Simulation summary

compound	space group	functional	calculated VBM–CBM gap [eV]	experiment
ordered SbTe₀.₅S₂.₅	Cmcm, orthorhombic	r2SCAN+rVV10	0.42	-
CrB-type ScSi	-	r²SCAN	0.00	band gap 0 eV (metallic, no gap)